Calculated properties

DFT-r2SCAN run on Mg1 Nb4 Se8 (C2/m) finished: magnetic moment per atom = 0.0 μ_B/atom